DFT results

Compound & Space group & Functional & Volume per atom [Å3/atom] \\
\hline
Co-Pd compound CoPd & Pmmm, orthorhombic & PBEsol & 12.7 \\
ordered Hf₀.₅Ti₀.₅Si & P2₁/m, monoclinic & PET-OMAD-S (machine-learned potential) & 15.7 \\